We ran r²SCAN+U on MnFe3F12 (C2/c) and found that its formation energy per atom is -2.66 eV per atom.
We ran HSE06 on ScV2O6 (Cm) and found that its volume is 13.6 Å³/atom.
We ran r²SCAN+U on cobalt trifluoride (C2/c, No. 15) and found that its bulk modulus K is 35 GPa.
When Gd2Mn2O7 (Imma, No. 74) is calculated with r²SCAN+U, the crystal density is 7.13 g/cm³ and the decomposition energy ΔE_d (compound minus competing phases) is 53 meV atom⁻¹.